Computed values

r2SCAN+U predicts that Sr2CrNpO6 (P-1) has an O 2p electron count per atom (filled states) of 4.9 and a barycentre of the filled part of the O 2p band referenced to the valence band edge Ev of -3.29 eV.
r2SCAN+rVV10 gives BaZn3Sb3 (P6_3/m) a plasma frequency of 2.21 eV, a Fermi velocity vF (rms) of 3.91 ×10⁵ m/s, an electrical resistivity times electron MFP of 40.8 ×10⁻¹⁶ Ω m², an ωp,min of 2.01 eV, a maximum plasma frequency of 2.56 eV and a ρλ along the most favorable axis of 29.3 ×10⁻¹⁶ Ω m².
In experiments on Li2MnF6 (phase not stated), the Curie-Weiss temperature is 0 K. r2SCAN+U gives Li2MnF6 (P-3m1) a Weiss temperature of 2.1 K.
r2SCAN predicts that CaCu4In8 (I4/mmm) has a Ca 3d partial density of states at the Fermi level per eV per Ca atom of 0.26, a Cu 3d partial density of states at the Fermi level per eV per Cu atom of 0.088, an In 5s partial density of states at the Fermi level per eV per In atom of 0.12 and an In 5p partial density of states at the Fermi level per eV per In atom of 0.25.
r2SCAN gives Nd3NiGaS7 (P63) a size of the Ga NMR quadrupolar coupling CQ of 1.01 MHz and a highest pure quadrupole resonance frequency of gallium of 0.504 MHz.
r2SCAN gives Ti3Mn2Ir (P4/mmm) a Ti–Mn nearest-neighbor distance of 2.55 Å and a Ti–Ir nearest-neighbor distance of 2.68 Å.
r2SCAN predicts that Zr2IrGe2 (C2/m) has a bandgap calculated with spin–orbit coupling (SOC) of 0.00 eV.
r2SCAN predicts that HfZr3C2Te2 (P3m1) has a shear elastic modulus of 98.2 GPa, a Young's modulus of 240 GPa, a Poisson's ratio of 0.22, a density ρ of 8.40 g cm⁻³, a hydrostatic bulk modulus of 144 GPa and an elastic anisotropy (universal index) of 0.06.
r2SCAN gives Sr2MgIr2 (Immm) a reflectance at 450 nm of 41 %, a reflectance at 550 nm of 45 %, a reflectance at 633 nm of 47 % and a reflectance at 650 nm of 47 %.
r2SCAN+rVV10 predicts that C12H24MnN6O8 (P-1) has a mean combined spin moment of each Mn atom and the polarization it induces of 5 Bohr magnetons.
r2SCAN with spin–orbit coupling gives C12H12CdCl2N2O2 (P-1) a valence-band spin-splitting energy of 0.00 meV, a valence-band spin-splitting constant of 0.00 eV Å, a conduction-electron spin splitting of 0.00 meV and a k-linear conduction-band spin-splitting coefficient of 0.00 eV Å.
r2SCAN+U gives Ba2Mo2F11 (P3_2) a DOS effective mass md* of the conduction band of 18 mₑ, a Nc at 300 K of 1.9e+21 cm⁻³, a CB1–CB2 separation within the CBM spin channel of 0.00 eV, an absolute energy difference between the majority- and minority-spin conduction band edges of 1.10 eV, a hole density-of-states effective mass of 16 mₑ and an effective valence band density of states (300 K) of 1.5e+21 cm⁻³.